Simulation summary

Cu4La3Pd2 [C2/m]
functional: r2SCAN
R(450 nm): 50 %
R(550 nm): 46 %
R(633 nm): 44 %
R(650 nm): 49 %

Ba3Ga3Sr [P63/mmc]
functional: r2SCAN
R(450 nm): 51 %
R(550 nm): 51 %
R(633 nm): 50 %
R(650 nm): 51 %

CSn2Ti4 [I4/mmm]
functional: r2SCAN
R(450 nm): 48 %
R(550 nm): 44 %
R(633 nm): 45 %
R(650 nm): 45 %

Nb2Ta [Cmmm]
functional: r2SCAN
R(450 nm): 52 %
R(550 nm): 47 %
R(633 nm): 51 %
R(650 nm): 53 %

InLaNi4 [F-43m]
functional: r2SCAN
R(450 nm): 45 %
R(550 nm): 49 %
R(633 nm): 54 %
R(650 nm): 56 %

Al7Cu2Sr3 [R-3m]
functional: r2SCAN
R(450 nm): 57 %
R(550 nm): 61 %
R(633 nm): 62 %
R(650 nm): 61 %

Ga3MoRu4 [I4/mmm]
functional: r2SCAN
R(450 nm): 59 %
R(550 nm): 56 %
R(633 nm): 53 %
R(650 nm): 54 %

Hf4MoZn3 [P4/mmm]
functional: r2SCAN
R(450 nm): 48 %
R(550 nm): 52 %
R(633 nm): 52 %
R(650 nm): 52 %

Y6Rh5In [Immm]
functional: r2SCAN
R(450 nm): 37 %
R(550 nm): 38 %
R(633 nm): 50 %
R(650 nm): 53 %

CuMg3Rh2 [P4/mmm]
functional: r2SCAN
R(450 nm): 57 %
R(550 nm): 63 %
R(633 nm): 66 %
R(650 nm): 66 %

Al2Pd4Zn3 [C2/m]
functional: r2SCAN
R(450 nm): 38 %
R(550 nm): 65 %
R(633 nm): 70 %
R(650 nm): 71 %

Co4In [I4/m]
functional: r2SCAN
R(450 nm): 53 %
R(550 nm): 59 %
R(633 nm): 60 %
R(650 nm): 61 %

La5ZnTe4 [I4/m]
functional: r2SCAN+rVV10
R(450 nm): 21 %
R(550 nm): 21 %
R(633 nm): 35 %
R(650 nm): 37 %

B4CrV [P6/mmm]
functional: r2SCAN
R(450 nm): 50 %
R(550 nm): 52 %
R(633 nm): 59 %
R(650 nm): 59 %

Y2Pt4P3 [I-4m2]
functional: r2SCAN
R(450 nm): 42 %
R(550 nm): 41 %
R(633 nm): 46 %
R(650 nm): 47 %

AgMg2Pd3 [P4/mmm]
functional: r2SCAN
R(450 nm): 55 %
R(550 nm): 59 %
R(633 nm): 66 %
R(650 nm): 67 %